Task: estimate the r2SCAN+rVV10 result for C18H4I4N4S4 (P-1) (at 2 GPa).
Answer: theoretical band gap 1.39 eV

Task: estimate the SCAN result for Ta8GaP3 (#89).
Answer: theoretical band gap 0.00 eV

Q: What does r²SCAN give for V6MoFe (#65)?
A: The theoretical band gap is 0.00 eV.

Task: estimate the HSE result for WPt6Ti5 (Cmmm).
Answer: theoretical band gap 0.00 eV

Q: What does r²SCAN give for Pd3Te8 (#148) (at 4 gigapascals)?
A: The theoretical band gap is 0.00 eV.

Task: estimate the mBEEF result for C31H16Br2N9 (P-1) (at 3 GPa) (remark: doubtful: the gap is so narrow that the bands may be crossed or inverted).
Answer: theoretical band gap 0.10 eV

Task: estimate the HSE06+D3(BJ) result for C4H6N2Te2Ge (#59) (at 4 gigapascals).
Answer: theoretical band gap 2.79 eV

Task: estimate the GGA-PBEsol result for Ba2Cd2AsSbF2 (#99).
Answer: theoretical band gap 0.54 eV

Q: What does WC give for VP (#109)?
A: The theoretical band gap is 0.00 eV.

Q: What does HSE give for Cd2PbSiP4 (#121)?
A: The theoretical band gap is 0.25 eV.

Q: What does r2SCAN+rVV10 give for Y3Ni4Zn2 (C2/m)?
A: The theoretical band gap is 0.00 eV.

Task: estimate the HSE result for Sr2CaPBi (#123) (at 3 gigapascals).
Answer: theoretical band gap 0.45 eV

Q: What does GGA-PBEsol give for Na2Hg2CaBi2 (#166) (+2% equibiaxial strain in (0001), other strain components zero)?
A: The theoretical band gap is 0.00 eV.

Q: What does r²SCAN give for YInOSe2 (P4/nmm)?
A: The theoretical band gap is 1.17 eV.

Q: What does evGW0@PBEsol give for Rb2MgIBr3 (#71) (at 6 gigapascals)?
A: The theoretical band gap is 6.00 eV.

Q: What does r²SCAN give for Sr4In2Hg6Sn3Ge5 (#42)?
A: The theoretical band gap is 0.00 eV.

Q: What does HSE give for TaMnPd6 (P4/mmm) (at 5 GPa)?
A: The theoretical band gap is 0.00 eV.

Q: What does HSE give for RuCoCuAl (P4mm)?
A: The theoretical band gap is 0.00 eV.

Task: estimate the GW (G₀W₀@HSE06) result for cubic perovskite KMnCl3 (-3% equibiaxial strain in (111), other strain components zero).
Answer: theoretical band gap 6.89 eV

Task: estimate the vdW-DF-cx result for SrRhIrGe2 (I-4m2) (+1.5% biaxial strain in the (110) plane).
Answer: theoretical band gap 0.00 eV

Task: estimate the r²SCAN result for Hf6CoGa2 (#189) (at 8 gigapascals).
Answer: theoretical band gap 0.00 eV

Task: estimate the DFT-LDA result for Be2SnGePAs3 (#1) (at 1.5 gigapascals).
Answer: theoretical band gap 0.62 eV

Task: estimate the mBEEF result for BaBiO3 (Pm-3m).
Answer: theoretical band gap 0.00 eV

Task: estimate the HISS result for Co2Pt7 (#162).
Answer: theoretical band gap 0.00 eV